Simulation summary

Pd3Ni3GeSi2 in P31m, Co substituting for Si, 1 in 6 by vdW-DF => density of states N(E) averaged over approximately EF ± 0.4 eV 0.455 states/eV per atom, spin polarization around the Fermi energy -25.55 %, net spin magnetisation per cell 3.057 Bohr magnetons, largest local magnetic moment (spin contribution) 1.994 Bohr magnetons